When substitutional silicon on an zirconium site in a-Ni50Zr50 (sample mean, one value per site) is calculated with r2SCAN meta-GGA (remark: not checked against measurements; a learned potential made the glass; some hops differ from the host atom's; only 1 site gave a value; sites were chosen for an easy hop of the host's atom), the solute–vacancy binding energy for an adjacent Zr vacancy (positive = attraction) is -0.12 eV.
We ran r2SCAN meta-GGA on substitutional tantalum on an zirconium site in a-Cu50Zr50 (sample mean, one value per site) (remark: not checked against measurements; a learned potential made the glass; only 1 site gave a value; sites were chosen for an easy hop of the host's atom) and found that its solute–vacancy binding energy for an adjacent Zr vacancy (positive = attraction) is -0.35 eV and its activation barrier for a jump into an adjacent vacant Zr site is 0.68 eV.
When substitutional lanthanum on an zirconium site in a-ZrB2 (sample mean, one value per site) is calculated with RPBE on r²SCAN geometries (remark: not checked against measurements; a learned potential made the glass; sites were chosen for an easy hop of the host's atom), the solute–vacancy binding energy for an adjacent Zr vacancy (positive = attraction) is 0.51 eV, the activation barrier for a jump into an adjacent vacant Zr site is 0.60 eV and the vacancy-mechanism activation energy referenced to Zr self-diffusion, ΔEm − Eb with Eb positive for attraction is -1.38 eV.
We ran PBEsol on r²SCAN geometries on substitutional rhenium on an zirconium site in a-ZrB2 (sample mean, one value per site) (remark: not checked against measurements; a learned potential made the glass; sites were chosen for an easy hop of the host's atom) and found that its solute–vacancy binding energy for an adjacent Zr vacancy (positive = attraction) is 0.15 eV.